Calculated properties

| compound | space group | system | measured | functional | remark | result |
|---|---|---|---|---|---|---|
| PtCoOSe | R3m | -1.5% uniaxial strain along [11-20] | - | CHGNet 0.3.0 (machine-learned potential) | - | cell volume per atom 14.7 A^3/atom |
| MnSiSb2 | P3m1 | -1.5% biaxial strain in the (0001) plane | - | LDA | - | out-of-plane strain ε_⊥ for the (0001) orientation 0.933 % |
| orthorhombic InGa₃AlSb₅ | #44 | - | - | r2SCAN | doubtful: the gap is so narrow that the bands may be inverted | hole effective mass (harmonic mean over directions) 0.043 m₀ |
| hexagonal boron nitride | - | - | - | rev-vdW-DF2 | doubtful | hole effective mass (harmonic mean over directions) 0.938 m₀ |
| Pb5SnS4Se2 | C2/m | +3% uniaxial strain along [010], other dimensions held | - | PBE | doubtful: the gap is so narrow that the bands may be inverted | hole effective mass (harmonic mean over directions) 0.141 m₀ |
| orthorhombic RuPd₂Ni₃Si₃ | #38 | - | - | WC | doubtful: it includes the strain energy of another functional's geometry | formation enthalpy -0.60 eV atom⁻¹ |
| MgZnV2F10 | C2 | - | - | PBE0 | - | calculated E_g 4.12 eV |
| rhombohedral chromium(III) telluride | #148 | +3.6% uniaxial strain along [0001] | unstrained Cr2Te3 (P-31c): ordered moment 2.1 μB (for Cr, neutron diffraction) | PBEsol | - | largest local spin magnetic moment μ_spin 2.809 μ_B; E_strain 3.946 meV per atom; uniaxial stress (+ tensile, − compressive) 1.490 GPa |
| rhombohedral Al₂NP | #160 | +1% uniaxial strain along [11-20] | - | PBE+D3 | - | cell volume per atom 15.1 A^3/atom |
| orthorhombic W₂MoSi₆ | #21 | -0.5% biaxial strain in the (001) plane | - | PBE0 | doubtful: it includes the strain energy of another functional's geometry | E_strain 0.280 meV per atom |
| trigonal MgGeNAs | #156 | - | - | PBE | - | formation enthalpy -0.32 eV atom⁻¹ |
| monoclinic Ge₄Si₃C | #8 | -2.4% biaxial strain in the (001) plane | - | GFN1-xTB (tight binding) | - | N(E) within ~0.2 eV of E_F 0.194 states/eV per atom; E_strain 9.982 meV per atom; direction-averaged in-plane stress σ_ip (positive for tension) -3.193 GPa |
| orthorhombic BaHgFeAs₂ | #22 | - | - | PBE | - | density 7.408 g/cc; mean nearest-neighbour distance 2.829 Å; length of lattice vector a 6.049 Å; b lattice parameter 6.058 Å; lattice constant c 13.30 Å; mean distance between the mercury site and the 4 closest atoms 2.664 Å |
| trigonal PbSn₂SSe₂ | #164 | -3.6% biaxial strain in the (11-20) plane | - | PET-OMat-S (machine-learned potential) | - | lowest zone-center optical phonon frequency (negative if imaginary) -37.30 cm-1 |
| wurtzite zinc(II) sulfide | #186 | - | band gap 3.91 eV (2H, 2 K, gap at Gamma) | PBEsol | - | calculated lowest direct bandgap 2.153 eV |
| MgZnO2 | P-3m1 | -1.2% uniaxial strain along [11-20] | - | PET-MAD-S 1.6 (machine-learned potential) | - | E_strain 1.130 meV per atom; uniaxial stress (+ tensile, − compressive) -3.242 GPa |
| trigonal La₂YScO₆ | #156 | - | - | PBE | without LO-TO splitting | highest Γ-point phonon frequency 612 cm-1 |
| Ho4Ni3Al16 | P4/mmm | - | - | PBE | - | length of lattice vector a 6.040 Å; lattice constant c 11.07 Å |
| niobium diselenide | - | 2D form, +1% biaxial strain in its plane | - | PBEsol | - | lowest zone-center optical phonon frequency (negative if imaginary) 127.5 cm-1 |
| LuSbPNF2 | Pm | +2.4% biaxial strain in the (010) plane, other dimensions held | - | PBE | - | mean nearest-neighbour distance 2.169 Å; minimum first-shell coordination distance d_min of Lu 2.021 Å; maximum first-shell bond length around lutetium 2.273 Å |
| low quartz (silicon dioxide) | - | - | Debye temperature 570 K (quartz, 298 K, from elastic constants, from room-temperature elastic constants) | CHGNet 0.3.0 (machine-learned potential) | - | θ_D from elastic constants 542.2 K |
| monoclinic TiGeSiN₄ | #6 | - | - | PBEsol | doubtful | hole effective mass (harmonic mean over directions) 1.135 m₀ |
| orthorhombic ZrTiSi₂ | #31 | -1% uniaxial strain along [001] | - | PBEsol | - | cell volume per atom 15.8 A^3/atom |
| cubic FeIr₃ | #221 | - | density 19.3 g/cm³ (chengdeite, X-ray density), a = 3.792 Å (chengdeite) | PBE | not the ground state | density 18.74 g/cc; mean nearest-neighbour distance 2.706 Å; length of lattice vector a 3.827 Å; mean distance between the iridium site and the 12 closest atoms 2.706 Å |